First-principles data

According to ωB97M-V/SMD//B3LYP-D4 with 12 explicit outer waters plus a DLPNO-CCSD(T) correction found without them, the aqueous equilibrium [NbO(OH)4(H2O)]⁻ + C6H6O2 ⇌ [NbO(C6H4O2)(OH)2(H2O)]⁻ + 2 H2O (ligand, in any protonation state: catecholate) (remark: not checked against measurements, and ωB97M-V/SMD's mean absolute error on binding constants is 1.8 log units) has a log K<sub>eq</sub> at 25 °C of 9.6.

According to ωB97M-V/C-PCM//B3LYP-D4 with no outer waters, the reaction [WO<sub>2</sub>(OH)<sub>2</sub>(H<sub>2</sub>O)<sub>2</sub>] + C<sub>6</sub>H<sub>6</sub>O<sub>2</sub> ⇌ [WO(C<sub>6</sub>H<sub>4</sub>O<sub>2</sub>)(OH)<sub>2</sub>(H<sub>2</sub>O)] + 2 H<sub>2</sub>O in aqueous solution (ligand, in any protonation state: catecholate) (remark: not checked against measurements, and ωB97M-V/SMD's mean absolute error on binding constants is 8.1 log units) has a log K<sub>eq</sub> at 25 °C of 4.2.

At the DLPNO-CCSD(T)/CBS//B3LYP-D4 plus ωB97M-V/SMD solvation with no outer waters level, the ligand-exchange equilibrium [VO<sub>2</sub>(OH)<sub>2</sub>]⁻ + H<sub>4</sub>SiO<sub>4</sub> ⇌ [VO<sub>2</sub>(H<sub>3</sub>SiO<sub>4</sub>)(OH)]⁻ + H<sub>2</sub>O in water (ligand, in any protonation state: silicate) (remark: not checked against measurements, and ωB97M-V/SMD's mean absolute error on binding constants is 8.1 log units; a large T1 diagnostic) shows a log K<sub>eq</sub> at 25 °C of 2.4.

At the ωB97M-V/C-PCM//B3LYP-D4 with no outer waters level, the aqueous speciation reaction [Ti(OH)<sub>4</sub>(H<sub>2</sub>O)<sub>2</sub>] + HF = [TiF(OH)<sub>3</sub>(H<sub>2</sub>O)<sub>2</sub>] + H<sub>2</sub>O (remark: not checked against measurements, and ωB97M-V/SMD's mean absolute error on binding constants is 8.1 log units) shows a log K<sub>eq</sub> at 25 °C of 11.8.

At the PBE0-D3(BJ)/SMD//B3LYP-D4 with no outer waters level, the aqueous equilibrium [Sn(OH)4(H2O)2] + NH2OH ⇌ [Sn(NH2OH)(OH)4(H2O)] + H2O (ligand, in any protonation state: hydroxylamine) (remark: not checked against measurements, and ωB97M-V/SMD's mean absolute error on binding constants is 8.1 log units) shows a log K<sub>eq</sub> at 25 °C of 4.5.

According to ωB97M-V/C-PCM//B3LYP-D4 with no outer waters and a literature proton hydration energy, the aqueous equilibrium [PtCl(OH)3(H2O)2] + Cl⁻ + H⁺ ⇌ [PtCl2(OH)2(H2O)2] + H2O (remark: not checked against measurements, and ωB97M-V/SMD's mean absolute error on binding constants is 8.1 log units) has a log K<sub>eq</sub> at 25 °C of 7.1.

At the r²SCAN-D4/SMD//B3LYP-D4 with no outer waters level, the aqueous equilibrium [Ge(OH)6]²⁻ + H4SiO4 ⇌ [Ge(H2SiO4)(OH)4]²⁻ + 2 H2O (ligand, in any protonation state: silicate) (remark: not checked against measurements, and ωB97M-V/SMD's mean absolute error on binding constants is 8.1 log units) shows a log K<sub>eq</sub> at 25 °C of 6.3.

According to PBE0-D3(BJ)/SMD//B3LYP-D4 with 12 explicit outer waters, the aqueous equilibrium [AsO2(OH)2]⁻ + H3PO4 ⇌ [As(HPO4)(OH)4]⁻ (ligand, in any protonation state: phosphate) (remark: not checked against measurements, and ωB97M-V/SMD's mean absolute error on binding constants is 1.8 log units) has a log K<sub>eq</sub> at 25 °C of -8.7.